Computed values

SiC (silicon carbide) (#187), two-dimensional structure, 2 layers by DFT (LDA) (remark: doubtful) → ionization potential 5.45 eV [experiment: SiC (phase not stated): ionisation energy = 6.5 eV (approximate value)]
InAl₃AsPSb₂ (#25) by DFT-PBE → Vickers hardness (empirical estimate) 4.745 GPa, longitudinal speed of sound in a polycrystal 4.853 km/s, transverse speed of sound in a polycrystal 2.756 km/s, elastic Debye temperature 302.8 K
Hg2STe (R3m), (11-20) surface, 8.8 Å film by MACE-MPA-0 (machine-learned potential) → surface energy 0.06 J/m2
GeSi3O8 (C2/m), N substituting for O (site 2 of 3), 6.25% N by HSE06@PBE (remark: doubtful) → computed widest gap near the Fermi level 2.927 eV
LuF3 (P-3m1), (11-20) surface, 3.9 Å film by DFT-PBEsol → electron affinity 2.36 eV
GeSi₃C₃Sn (#25) by DFT (r2SCAN) → lattice constant a 3.332 Å, lattice constant b 6.803 Å, lattice constant c 4.912 Å, density 4.647 g/cm³, mean distance to the nearest neighbour 1.978 Å, mean distance from Si to its 2 nearest neighbours 1.914 Å
Pd₅Cu₂(100) slab (#12), 5.5 Å film by WC (remark: doubtful: it includes the strain energy of another functional's geometry) → surface energy 1.86 J/m2
PbCdSeTe (#160) by DFT (r2SCAN) → computed band gap 0.36 eV
CsCl-type rubidium bromide(110) slab, 8.6 Å film by DFT (LDA) → ionization potential 5.39 eV
MnP-type platinum silicide(010) slab, 5.4 Å film by PET-MAD-S 1.6 (machine-learned potential) → surface energy 1.59 J/m2
Al₂Cu(100) slab (#12), 6.7 Å film by DFT-PBE → work function 4.21 eV
Hg2ZnTe3 (C2), In substituting for Hg, 1 in 8 by DFT-PBE → substitution energy 0.18 eV